Relaxed structures from a DFT study of these cases:
- an O vacancy with added H near the interface of amorphous Al2O3 on SnO(001)
- an O vacancy near the interface of amorphous Al2O3 on SnO(001)

They can include metastable forms and reference structures, such as a clean host or a free molecule. Learned potentials proposed many of the starting structures, and made any amorphous part.

A periodic cell (Al50HO122Sn48, charge -1), relaxed in HSE06+D3(BJ):
221
Lattice="10.7281 0 0 0 10.7281 0 0 0 28.4067" pbc="T T T"
Sn 7.1 1.907 1.728
Sn 4.528 4.596 1.716
Sn 9.929 4.704 1.704
Sn 7.133 7.311 1.707
Sn 9.682 10.094 1.723
Sn 1.752 2.038 1.762
Sn 1.794 7.465 1.865
Sn 4.284 9.978 1.896
O 8.552 3.308 2.746
O 0.301 0.752 2.84
O 3.208 6.043 2.788
O 5.674 8.574 2.834
O 5.656 0.532 2.883
O 5.866 3.211 2.937
O 3.193 3.347 2.948
O 5.898 5.894 2.875
O 8.582 5.994 2.856
O 0.548 6.131 2.91
O 8.373 8.681 2.901
O 0.323 8.805 2.86
O 8.33 0.644 3.011
O 2.969 0.668 2.988
O 0.498 3.435 2.969
O 3.001 8.698 3.155
Sn 9.777 2.04 4.034
Sn 7.235 4.6 3.997
Sn 9.793 7.383 4.029
Sn 4.443 1.964 4.088
Sn 1.857 4.718 4.055
Sn 4.487 7.253 4.066
Sn 7.036 9.973 4.061
Sn 1.601 10.114 4.115
Sn 7.147 1.835 6.535
Sn 1.762 1.948 6.543
Sn 4.549 4.559 6.546
Sn 9.941 4.614 6.534
Sn 7.139 7.239 6.537
Sn 4.351 9.885 6.546
Sn 1.781 7.319 6.565
Sn 9.709 9.963 6.558
O 5.707 0.472 7.617
O 0.346 0.619 7.601
O 8.586 3.206 7.581
O 3.206 5.939 7.622
O 5.692 8.511 7.583
O 3.024 0.58 7.701
O 3.212 3.246 7.673
O 5.895 3.161 7.687
O 0.534 3.314 7.7
O 5.906 5.845 7.708
O 8.571 5.892 7.666
O 0.522 6 7.714
O 8.393 8.571 7.717
O 0.332 8.668 7.66
O 8.39 0.527 7.78
O 3.014 8.63 7.789
Sn 4.454 1.844 8.789
Sn 9.806 1.908 8.834
Sn 7.262 4.527 8.779
Sn 1.891 4.614 8.842
Sn 9.818 7.276 8.836
Sn 1.668 9.987 8.832
Sn 4.484 7.206 8.854
Sn 7.032 9.908 8.87
Sn 7 1.947 11.188
Sn 4.848 4.247 11.157
Sn 1.805 1.809 11.251
Sn 9.984 4.491 11.274
Sn 7.087 7.064 11.344
Sn 1.904 7.202 11.283
Sn 9.609 10.005 11.306
Sn 4.319 9.847 11.376
O 0.281 0.642 12.253
O 3.238 5.875 12.322
O 8.559 3.131 12.405
O 0.72 3.283 12.383
O 8.666 5.822 12.376
O 0.577 5.962 12.411
O 5.646 8.405 12.412
O 0.234 8.666 12.372
O 2.943 0.467 12.505
O 5.677 0.474 12.461
O 3.551 3.127 12.483
O 5.995 5.546 12.536
O 8.296 8.406 12.567
O 2.966 8.53 12.651
O 8.438 0.331 12.751
Sn 9.854 7.206 13.333
Sn 2.1 4.473 13.475
Sn 9.778 1.793 13.617
Sn 1.593 9.934 13.619
H 6.071 2.927 13.66
Sn 4.422 7.086 13.65
Sn 6.989 9.816 13.662
Sn 4.437 1.694 13.811
Sn 7.37 4.455 13.781
O 10.506 4.592 15.614
Al 10.412 6.55 15.84
O 1.519 6.296 16.044
O 3.092 8.829 16.418
Al 1.394 4.565 16.481
O 0.112 8.228 16.659
O 8.969 6.087 16.912
Al 1.88 7.751 16.931
O 2.591 3.503 17.016
Al 9.565 4.417 17.089
O 8.895 0.076 17.307
O 0.572 1.619 17.328
O 8.663 3.009 17.593
Al 9.883 9.323 17.626
Al 3.878 9.814 17.571
O 5.834 4.064 17.668
Al 2.192 2.03 17.8
O 3.395 0.727 17.897
Al 9.707 1.549 17.884
O 0.314 4.737 18.042
O 8.325 8.572 17.963
O 5.666 9.437 17.971
Al 7.348 10.242 18.173
Al 6.987 3.011 18.375
Al 8.381 6.877 18.364
O 4.395 6.711 18.483
O 1.751 7.137 18.637
O 6.726 1.266 18.696
O 6.78 6.664 18.902
Al 5.75 5.176 19.004
Al 5.557 7.931 18.958
O 3.076 9.344 19.097
O 10.719 9.461 19.198
Al 0.514 5.948 19.341
O 9.594 1.257 19.604
O 9.477 6.224 19.575
O 2.22 1.978 19.668
Al 3.245 6.198 19.674
Al 3.03 0.309 19.797
O 7.086 4.11 19.803
Al 1.593 8.61 19.908
O 7.687 10.144 19.959
O 1.902 5.055 20.188
O 4.57 5.171 20.409
Al 9.548 10.112 20.434
Al 6.434 0.806 20.455
O 4.573 0.619 20.637
O 5.695 8.422 20.686
Al 2.107 3.343 20.787
O 0.558 7.314 20.759
O 3.007 7.385 21.019
Al 9.998 2.046 21.071
O 1.901 10.026 21.066
Al 9.43 6.716 21.341
O 8.947 8.5 21.292
O 6.256 2.317 21.416
Al 7.236 9.034 21.51
O 0.581 3.092 21.568
Al 7.255 3.909 21.562
O 10.075 0.424 21.822
O 3.57 3.196 21.784
O 8.858 3.176 21.804
Al 4.631 1.824 21.948
O 7.883 5.832 21.884
Al 4.471 7.949 21.889
Al 1.499 6.453 22.043
O 6.855 10.703 22.086
Al 4.349 4.87 22.194
O 10.592 5.618 22.322
O 4.999 6.516 22.7
Al 2.104 9.499 22.716
Al 10.119 3.937 22.888
O 2.642 5.314 22.876
O 3.864 9.237 22.941
O 6.017 4.346 22.985
Al 6.737 6.374 23.111
O 6.909 8.262 23.068
O 1.505 7.866 23.204
Al 10.508 0.591 23.54
O 4.393 1.1 23.533
Al 7.379 0.63 23.593
O 1.371 10.627 23.814
O 10.502 2.318 23.885
O 7.292 2.288 24.097
O 8.94 10.7 24.089
O 9.126 4.418 24.305
Al 4.668 9.997 24.335
Al 5.864 3.367 24.647
O 3.999 3.686 24.624
Al 2.665 4.843 24.601
O 7.148 6.649 24.813
O 6.413 10.414 24.798
Al 1.46 7.46 24.908
Al 6.931 8.456 24.869
Al 3.737 1.842 25.07
O 1.081 4.316 25.161
O 5.138 8.423 25.226
Al 8.393 3.009 25.382
O 2.897 6.45 25.384
O 10.681 6.733 25.42
Al 0.495 2.564 25.523
O 3.606 10.635 25.609
O 2.094 1.847 25.663
Al 10.093 5.043 25.66
Al 1.689 0.009 25.779
O 1.446 8.921 25.784
O 10.687 0.591 25.902
O 5.299 2.054 25.859
O 6.988 4.043 25.861
Al 9.084 10.608 25.871
O 8.473 8.87 25.982
Al 7.069 5.726 26.31
Al 4.324 7.228 26.272
Al 6.315 0.756 26.402
O 8.02 1.189 26.391
O 9.86 3.333 26.402
Al 9.601 7.563 26.625
O 8.78 5.987 26.808
O 5.55 6.236 26.947
O 3.427 8.254 27.409
Al 3.879 10.01 27.384
Al 1.602 8.698 27.582
O 5.517 10.524 27.558
O 2.126 10.42 27.653
O 10.681 8.162 27.833

A periodic cell (Al50HO122Sn48, charge -1), relaxed in HSE06+D3(BJ):
221
Lattice="10.7281 0 0 0 10.7281 0 0 0 28.4067" pbc="T T T"
Sn 7.147 1.963 1.717
Sn 4.586 4.618 1.706
Sn 9.991 4.739 1.692
Sn 7.166 7.368 1.694
Sn 9.713 10.125 1.714
Sn 1.802 2.038 1.755
Sn 1.823 7.464 1.86
Sn 4.306 9.998 1.882
O 8.617 3.367 2.742
O 5.687 0.577 2.839
O 0.337 0.76 2.838
O 3.253 6.043 2.776
O 8.631 6.056 2.812
O 5.699 8.62 2.844
O 0.343 8.813 2.844
O 3.257 3.345 2.928
O 5.946 5.942 2.859
O 0.594 6.135 2.932
O 8.393 8.739 2.904
O 3.001 0.667 2.998
O 8.364 0.704 3
O 5.934 3.257 2.954
O 0.563 3.441 2.955
O 3.022 8.694 3.147
Sn 9.826 2.074 4.025
Sn 1.917 4.718 4.046
Sn 7.295 4.658 3.984
Sn 9.823 7.417 4.018
Sn 7.062 10.031 4.048
Sn 4.496 1.983 4.077
Sn 4.522 7.274 4.057
Sn 1.63 10.117 4.108
Sn 1.832 1.941 6.544
Sn 7.194 1.931 6.54
Sn 4.636 4.575 6.54
Sn 9.994 4.652 6.535
Sn 1.831 7.306 6.524
Sn 7.19 7.308 6.548
Sn 4.393 9.932 6.544
Sn 9.741 10.014 6.532
O 0.386 0.621 7.597
O 5.753 0.552 7.578
O 8.649 3.301 7.615
O 3.28 5.932 7.578
O 8.635 5.983 7.641
O 5.728 8.586 7.632
O 0.371 8.669 7.582
O 3.063 0.553 7.716
O 3.293 3.234 7.652
O 0.598 3.311 7.696
O 5.965 5.91 7.703
O 0.597 5.997 7.715
O 8.428 8.666 7.725
O 8.434 0.624 7.75
O 5.969 3.236 7.753
O 3.055 8.599 7.765
Sn 4.524 1.878 8.821
Sn 9.868 1.955 8.819
Sn 1.962 4.623 8.811
Sn 7.325 4.611 8.82
Sn 4.511 7.244 8.823
Sn 9.881 7.325 8.817
Sn 1.696 9.959 8.798
Sn 7.076 9.997 8.851
Sn 1.752 1.664 11.138
Sn 10.249 4.496 11.297
Sn 1.926 7.154 11.323
Sn 7.138 7.3 11.282
Sn 9.642 9.986 11.303
Sn 7.125 1.973 11.422
Sn 4.825 4.466 11.399
Sn 4.387 9.979 11.361
O 0.247 0.654 12.237
O 8.634 5.928 12.224
O 1.162 3.296 12.281
O 2.9 0.416 12.373
O 3.252 5.779 12.393
O 5.906 6.005 12.424
O 0.294 8.654 12.36
O 5.676 0.607 12.478
O 9.081 3.217 12.505
O 0.564 5.967 12.458
O 5.731 8.661 12.468
O 3.041 8.473 12.614
O 8.381 8.566 12.6
O 8.362 0.531 12.65
O 4.076 3.314 13.014
Sn 9.843 7.208 13.315
Sn 7.412 4.425 13.444
Sn 2.319 4.334 13.64
Sn 1.701 9.902 13.602
Sn 9.863 1.728 13.713
Sn 4.518 7.2 13.659
Sn 6.998 9.945 13.691
Sn 4.722 1.685 14.161
H 6.469 2.297 14.315
O 10.45 4.555 15.609
Al 10.355 6.515 15.825
O 1.457 6.27 16.041
O 3.027 8.807 16.419
Al 1.347 4.534 16.471
O 0.053 8.204 16.648
O 8.912 6.056 16.901
Al 1.817 7.725 16.924
O 2.544 3.491 17.053
Al 9.516 4.39 17.088
O 8.846 0.052 17.304
O 0.52 1.607 17.331
O 8.609 2.985 17.587
Al 9.829 9.296 17.62
Al 3.821 9.793 17.565
O 5.768 4.034 17.664
Al 2.139 2.01 17.814
O 3.338 0.704 17.906
Al 9.653 1.526 17.88
O 0.261 4.714 18.039
O 8.27 8.546 17.953
O 5.612 9.413 17.961
Al 7.294 10.218 18.162
Al 6.931 2.986 18.362
Al 8.327 6.851 18.352
O 4.343 6.684 18.477
O 1.697 7.114 18.633
O 6.673 1.242 18.687
O 6.726 6.639 18.891
Al 5.503 7.908 18.949
Al 5.695 5.152 18.995
O 3.031 9.317 19.097
O 10.668 9.439 19.191
Al 0.462 5.924 19.334
O 9.54 1.235 19.601
O 9.425 6.207 19.566
O 2.166 1.95 19.679
Al 3.192 6.173 19.668
Al 2.981 0.282 19.797
O 7.036 4.088 19.791
Al 1.542 8.587 19.902
O 7.635 10.121 19.949
O 1.849 5.034 20.188
Al 6.386 0.784 20.446
O 4.519 5.148 20.405
Al 9.498 10.093 20.426
O 4.526 0.595 20.634
O 5.646 8.397 20.679
Al 2.058 3.321 20.789
O 0.507 7.293 20.756
O 2.957 7.359 21.016
Al 9.948 2.026 21.065
O 1.851 10.001 21.062
Al 9.383 6.698 21.333
O 8.899 8.482 21.286
O 6.209 2.296 21.407
Al 7.207 3.889 21.55
Al 7.188 9.013 21.5
O 0.531 3.072 21.57
O 10.028 0.405 21.815
O 3.522 3.175 21.783
O 8.809 3.156 21.799
Al 4.585 1.803 21.941
O 7.835 5.812 21.876
Al 4.422 7.924 21.881
Al 1.451 6.43 22.037
O 6.812 10.682 22.079
Al 4.302 4.849 22.19
O 10.543 5.598 22.317
O 4.953 6.495 22.697
Al 2.057 9.474 22.712
Al 10.07 3.918 22.883
O 2.594 5.293 22.874
O 3.817 9.214 22.935
O 5.972 4.324 22.978
Al 6.692 6.355 23.104
O 6.864 8.242 23.061
O 1.458 7.843 23.201
Al 10.464 0.571 23.529
O 4.351 1.079 23.526
Al 7.34 0.61 23.584
O 1.325 10.605 23.81
O 10.453 2.296 23.885
O 7.252 2.267 24.092
O 8.9 10.678 24.085
O 9.085 4.399 24.304
Al 4.627 9.977 24.324
Al 5.823 3.348 24.638
O 3.957 3.666 24.619
Al 2.622 4.823 24.598
O 7.107 6.629 24.806
O 6.373 10.395 24.789
Al 1.419 7.439 24.905
Al 6.892 8.436 24.862
Al 3.696 1.823 25.061
O 1.04 4.294 25.163
O 5.099 8.405 25.22
Al 8.353 2.988 25.376
O 2.858 6.43 25.381
O 10.642 6.712 25.423
Al 0.452 2.542 25.521
O 3.566 10.614 25.6
O 2.052 1.826 25.656
Al 10.054 5.021 25.66
O 1.407 8.901 25.781
Al 1.647 10.717 25.773
O 10.647 0.57 25.906
O 5.257 2.035 25.85
O 6.946 4.024 25.854
Al 9.045 10.588 25.866
O 8.436 8.85 25.981
Al 7.03 5.707 26.303
Al 4.287 7.208 26.265
Al 6.276 0.738 26.388
O 7.98 1.17 26.385
O 9.818 3.312 26.402
Al 9.564 7.543 26.628
O 8.738 5.968 26.808
O 5.513 6.22 26.944
O 3.393 8.237 27.403
Al 3.843 9.993 27.368
O 5.48 10.51 27.55
Al 1.567 8.68 27.578
O 2.092 10.401 27.65
O 10.647 8.139 27.837

A periodic cell (Al50HO122Sn48, charge +3), relaxed in HSE06+D3(BJ):
221
Lattice="10.7281 0 0 0 10.7281 0 0 0 28.4067" pbc="T T T"
Sn 7.057 1.99 1.634
Sn 4.504 4.618 1.613
Sn 9.921 4.761 1.609
Sn 7.124 7.404 1.609
Sn 9.664 10.143 1.644
Sn 1.71 2.038 1.677
Sn 1.774 7.471 1.815
Sn 4.247 9.992 1.831
O 8.517 3.404 2.661
O 3.193 6.038 2.718
O 5.888 5.96 2.745
O 8.572 6.091 2.739
O 5.611 0.593 2.776
O 0.265 0.769 2.812
O 5.665 8.642 2.8
O 0.308 8.828 2.801
O 2.928 0.657 2.917
O 8.288 0.741 2.904
O 3.157 3.338 2.852
O 5.839 3.273 2.897
O 0.462 3.451 2.893
O 0.536 6.145 2.873
O 8.358 8.77 2.851
O 2.988 8.684 3.11
Sn 9.733 2.101 3.935
Sn 7.219 4.69 3.878
Sn 9.771 7.432 3.94
Sn 4.408 1.988 3.985
Sn 1.843 4.716 3.961
Sn 4.488 7.262 3.973
Sn 1.572 10.126 4.036
Sn 7.01 10.06 3.962
Sn 1.729 1.953 6.436
Sn 7.09 1.983 6.386
Sn 4.55 4.575 6.433
Sn 9.922 4.695 6.417
Sn 9.73 10.02 6.448
Sn 1.83 7.302 6.452
Sn 7.188 7.348 6.479
Sn 4.366 9.903 6.455
O 5.692 0.55 7.497
O 8.535 3.349 7.49
O 2.996 0.534 7.573
O 0.306 0.642 7.58
O 8.35 0.682 7.599
O 3.159 3.219 7.592
O 3.241 5.904 7.552
O 5.926 5.931 7.573
O 0.568 6.003 7.644
O 8.611 6.048 7.58
O 0.382 8.679 7.551
O 5.843 3.227 7.697
O 0.47 3.323 7.656
O 3.084 8.569 7.75
O 5.773 8.636 7.691
O 8.429 8.738 7.748
Sn 4.417 1.864 8.685
Sn 9.766 2 8.675
Sn 1.875 4.622 8.716
Sn 7.252 4.625 8.699
Sn 1.68 9.968 8.702
Sn 7.058 10.07 8.689
Sn 4.513 7.216 8.753
Sn 9.884 7.327 8.753
Sn 1.606 1.676 11.025
Sn 4.632 4.519 11.087
Sn 6.928 1.406 11.213
Sn 9.735 9.883 11.219
Sn 10.146 4.505 11.266
Sn 7.2 7.071 11.336
Sn 1.956 7.258 11.261
Sn 4.235 9.887 11.281
O 2.896 0.495 12.218
O 0.224 0.621 12.223
O 6.195 5.287 12.21
O 5.772 0.077 12.324
O 0.924 3.255 12.303
O 3.375 5.812 12.275
O 0.521 8.65 12.336
O 8.345 0.507 12.449
O 0.692 5.952 12.431
O 8.835 3.306 12.483
O 8.711 5.984 12.51
H 3.848 2.295 12.604
O 3.871 3.264 12.646
O 8.621 8.612 12.58
O 5.978 8.052 12.736
O 3.201 8.539 12.72
Sn 10.051 7.297 13.398
Sn 2.16 4.43 13.476
Sn 9.74 1.744 13.566
Sn 7.567 4.564 13.599
Sn 1.765 10.037 13.596
Sn 7.062 9.729 13.656
Sn 4.429 7.123 13.761
O 10.634 4.697 15.527
Al 10.585 6.709 15.929
O 1.728 6.315 16.189
Sn 4.654 2.792 16.34
O 3.275 8.865 16.374
Al 1.434 4.595 16.484
O -0.001 8.288 16.645
O 8.976 6.103 16.828
Al 9.569 4.449 16.904
O 2.689 3.492 17.063
O 8.575 3.044 17.214
Al 2.594 7.508 17.153
O 3.614 1.028 17.275
O 0.539 1.661 17.299
O 8.861 0.06 17.387
Al 3.883 10.011 17.492
Al 9.628 1.62 17.713
Al 9.8 9.272 17.655
Al 2.148 1.933 17.789
O 5.774 3.654 17.889
O 0.29 4.706 17.97
O 8.204 8.527 18.031
O 5.602 9.459 17.995
Al 7.309 10.197 18.226
Al 8.269 6.801 18.275
O 4.027 6.968 18.272
Al 7.356 2.788 18.605
O 6.57 6.485 18.621
O 6.622 1.151 18.71
O 1.636 7.169 18.669
Al 5.469 7.877 18.828
O 2.799 9.694 18.905
Al 5.851 4.921 19.13
Al 0.417 5.921 19.309
O 10.583 9.44 19.27
O 9.086 1.984 19.355
O 9.349 6.169 19.533
O 2.233 1.847 19.594
Al 3.148 6.218 19.655
O 7.2 4.064 19.853
Al 1.461 8.586 19.872
O 7.699 10.109 20.014
Al 2.848 0.221 20.133
O 1.862 5.001 20.077
O 4.535 5.225 20.272
Al 6.343 0.728 20.481
O 5.633 8.317 20.58
Al 9.433 9.791 20.569
O 4.471 0.565 20.684
Al 2.025 3.298 20.7
O 0.453 7.237 20.757
Al 9.797 2.121 20.911
O 2.954 7.445 20.928
O 1.785 9.904 21.134
Al 9.289 6.557 21.342
O 6.191 2.285 21.357
O 0.486 3.01 21.401
O 8.804 8.335 21.389
Al 7.094 8.957 21.525
O 9.943 0.448 21.569
O 3.522 3.182 21.644
Al 7.196 3.853 21.675
O 8.768 3.121 21.896
O 7.735 5.748 21.885
Al 4.412 7.924 21.861
Al 4.58 1.825 21.965
Al 1.34 6.383 22.078
O 6.71 10.631 22.085
Al 4.232 4.831 22.16
O 10.474 5.508 22.294
O 4.867 6.451 22.633
O 2.525 5.241 22.812
Al 2.008 9.379 22.799
Al 10.042 3.849 22.949
O 3.777 9.191 22.92
O 5.876 4.292 22.958
O 6.691 8.192 23.042
Al 6.587 6.306 23.12
O 1.402 7.763 23.224
Al 10.411 0.587 23.347
O 4.291 1.078 23.509
Al 7.26 0.597 23.585
O 1.211 10.572 23.749
O 10.489 2.268 23.807
O 8.87 10.697 23.97
O 7.147 2.261 24.057
O 8.996 4.346 24.308
Al 4.572 9.929 24.341
O 3.879 3.623 24.576
Al 2.542 4.775 24.575
Al 5.724 3.31 24.669
O 7.029 6.593 24.797
O 6.316 10.353 24.77
Al 1.347 7.384 24.948
Al 6.809 8.399 24.869
Al 3.621 1.772 25.065
O 0.942 4.256 25.085
O 5.021 8.362 25.213
Al 8.249 2.946 25.404
O 2.792 6.373 25.361
O 10.561 6.666 25.413
Al 0.374 2.48 25.509
O 1.984 1.798 25.648
O 3.487 10.585 25.573
Al 9.965 4.98 25.666
O 1.331 8.882 25.754
Al 9.006 10.567 25.781
Al 1.563 10.7 25.795
O 10.58 0.573 25.911
O 5.179 1.995 25.855
O 6.855 3.993 25.859
O 8.38 8.834 25.899
O 7.917 1.149 26.292
Al 6.952 5.676 26.312
Al 4.208 7.167 26.27
Al 6.215 0.704 26.387
O 9.746 3.267 26.381
Al 9.482 7.518 26.607
O 8.659 5.939 26.795
O 5.439 6.189 26.945
O 3.305 8.204 27.377
Al 3.773 9.954 27.372
O 5.426 10.441 27.512
Al 1.486 8.657 27.575
O 2.02 10.377 27.633
O 10.561 8.128 27.806

A periodic cell (Al50HO122Sn48, net moment 1 μB), relaxed in HSE06+D3(BJ):
221
Lattice="10.7281 0 0 0 10.7281 0 0 0 28.4067" pbc="T T T"
Sn 7.105 1.949 1.684
Sn 1.754 2.024 1.724
Sn 4.536 4.603 1.671
Sn 9.94 4.718 1.659
Sn 7.109 7.35 1.66
Sn 9.656 10.111 1.686
Sn 1.76 7.451 1.822
Sn 4.249 9.989 1.853
O 8.572 3.347 2.712
O 3.193 6.034 2.725
O 5.638 0.564 2.793
O 0.29 0.74 2.803
O 5.889 5.929 2.83
O 8.573 6.037 2.77
O 5.633 8.609 2.798
O 0.282 8.792 2.808
O 5.891 3.244 2.913
O 3.213 3.331 2.89
O 0.517 3.423 2.918
O 0.537 6.117 2.891
O 8.33 8.719 2.867
O 2.955 0.65 2.966
O 8.316 0.685 2.967
O 2.962 8.684 3.093
Sn 4.452 1.97 4.042
Sn 9.781 2.055 3.995
Sn 7.244 4.643 3.951
Sn 1.868 4.704 4.009
Sn 4.463 7.259 4.016
Sn 9.764 7.396 3.983
Sn 7.006 10.015 4.012
Sn 1.575 10.099 4.074
Sn 1.791 1.907 6.517
Sn 7.16 1.918 6.506
Sn 4.586 4.559 6.515
Sn 9.953 4.631 6.509
Sn 1.771 7.272 6.514
Sn 7.131 7.295 6.518
Sn 4.34 9.906 6.516
Sn 9.696 9.987 6.511
O 5.711 0.539 7.532
O 0.346 0.59 7.581
O 3.254 3.2 7.619
O 8.615 3.286 7.594
O 3.219 5.896 7.571
O 8.582 5.97 7.596
O 0.312 8.634 7.569
O 5.671 8.576 7.616
O 3.023 0.523 7.701
O 8.395 0.609 7.723
O 5.934 3.226 7.717
O 0.562 3.276 7.666
O 5.909 5.903 7.677
O 0.544 5.957 7.719
O 3 8.568 7.742
O 8.366 8.651 7.704
Sn 4.489 1.85 8.776
Sn 9.832 1.928 8.793
Sn 1.913 4.576 8.79
Sn 7.283 4.599 8.781
Sn 4.454 7.224 8.804
Sn 9.819 7.299 8.797
Sn 1.65 9.932 8.786
Sn 7.026 9.981 8.813
Sn 1.808 1.62 11.217
Sn 4.749 4.481 11.212
Sn 7.076 1.865 11.337
Sn 10.085 4.479 11.258
Sn 1.827 7.124 11.319
Sn 7.066 7.323 11.347
Sn 9.588 9.935 11.325
Sn 4.397 9.962 11.367
O 0.253 0.536 12.246
O 5.773 0.49 12.332
O 3.219 5.641 12.311
O 8.565 5.865 12.317
O 0.225 8.526 12.323
O 2.895 0.28 12.441
O 3.574 3.041 12.434
O 0.838 3.156 12.359
O 8.892 3.19 12.406
O 5.872 5.91 12.428
O 0.561 5.827 12.533
O 5.617 8.572 12.546
O 8.373 0.531 12.644
O 2.906 8.291 12.692
O 8.313 8.534 12.669
H 4.052 2.283 12.801
Sn 7.237 4.357 13.356
Sn 9.789 7.163 13.375
Sn 2.067 4.359 13.499
Sn 9.909 1.791 13.602
Sn 1.645 9.8 13.621
Sn 4.43 7.102 13.669
Sn 6.9 10.034 13.687
O 10.56 4.635 15.576
Sn 4.644 3.588 15.837
Al 10.491 6.61 15.879
O 1.669 6.263 16.147
O 3.233 8.798 16.343
Al 1.401 4.541 16.453
O 10.658 8.182 16.607
O 8.909 6.009 16.864
Al 9.566 4.384 17.003
O 2.702 3.536 17.063
Al 2.594 7.41 17.103
O 8.864 0.04 17.299
O 0.531 1.819 17.253
O 8.616 2.984 17.505
Al 3.844 9.887 17.499
Al 9.789 9.238 17.585
O 5.713 3.906 17.711
O 3.361 0.786 17.832
Al 9.685 1.524 17.823
Al 2.14 2.038 17.823
O 5.601 9.455 17.945
O 0.299 4.681 18.008
O 8.192 8.533 17.979
Al 7.301 10.203 18.136
O 4.066 6.883 18.249
Al 8.271 6.818 18.271
Al 7.029 2.897 18.356
O 1.667 7.104 18.647
O 6.663 1.215 18.652
O 6.585 6.566 18.681
Al 5.437 7.914 18.832
O 2.949 9.374 18.983
Al 5.795 5.036 19.076
O 10.62 9.443 19.168
Al 0.418 5.924 19.294
O 9.559 1.282 19.545
O 9.364 6.191 19.515
O 2.141 1.952 19.65
Al 3.127 6.216 19.637
Al 2.94 0.272 19.794
O 7.092 4.034 19.751
Al 1.466 8.61 19.819
O 7.631 10.139 19.936
O 1.838 5.026 20.144
O 4.521 5.239 20.277
Al 6.362 0.757 20.419
Al 9.468 10.069 20.41
O 4.498 0.597 20.586
O 5.627 8.344 20.576
O 0.465 7.284 20.713
Al 2.036 3.333 20.767
Al 9.957 2.01 21.043
O 2.947 7.378 20.977
O 1.833 9.994 21.01
O 6.201 2.291 21.341
Al 9.348 6.678 21.29
O 8.857 8.456 21.254
Al 7.151 8.996 21.454
O 0.537 3.053 21.566
Al 7.217 3.855 21.568
O 3.558 3.208 21.665
O 10.002 0.386 21.779
O 8.816 3.144 21.758
O 7.785 5.784 21.808
Al 4.417 7.932 21.837
Al 4.575 1.806 21.901
Al 1.409 6.432 22.004
O 6.736 10.656 22.044
Al 4.275 4.859 22.142
O 10.508 5.582 22.266
O 4.924 6.479 22.625
Al 2.031 9.461 22.666
O 2.567 5.278 22.802
Al 10.065 3.9 22.869
O 5.937 4.313 22.915
O 3.797 9.219 22.877
O 6.793 8.219 22.998
Al 6.657 6.334 23.058
O 1.428 7.833 23.158
Al 10.422 0.539 23.519
Al 7.285 0.586 23.549
O 4.305 1.089 23.472
O 10.393 2.271 23.84
O 1.3 10.594 23.753
O 7.199 2.256 24.018
O 8.842 10.64 24.025
O 9.03 4.387 24.246
Al 4.58 9.955 24.298
Al 2.579 4.81 24.539
Al 5.772 3.326 24.602
O 3.914 3.653 24.551
O 6.32 10.376 24.747
O 7.069 6.612 24.75
Al 6.838 8.417 24.818
Al 1.369 7.427 24.869
Al 3.647 1.802 25.023
O 0.98 4.279 25.051
O 5.045 8.377 25.159
Al 8.309 2.963 25.324
O 2.807 6.411 25.325
O 10.589 6.699 25.366
Al 0.407 2.533 25.465
O 2.003 1.818 25.612
Al 9.991 5.013 25.609
O 3.525 10.612 25.56
O 1.368 8.888 25.736
Al 1.61 10.699 25.739
O 10.597 0.541 25.81
O 5.212 2.023 25.804
O 6.905 4.005 25.796
Al 8.991 10.56 25.814
O 8.375 8.829 25.925
Al 4.232 7.195 26.224
O 7.936 1.163 26.307
O 9.778 3.302 26.342
Al 6.981 5.687 26.255
Al 6.23 0.728 26.355
Al 9.509 7.527 26.58
O 8.69 5.947 26.749
O 5.46 6.195 26.875
O 3.345 8.227 27.356
Al 3.796 9.983 27.369
Al 1.516 8.665 27.546
O 5.443 10.484 27.498
O 2.036 10.391 27.599
O 10.589 8.137 27.773
